chromium(III) chloride (CrCl3), two-dimensional (2D) nanosheet by HSE06 => theoretical band-gap energy 3.88 eV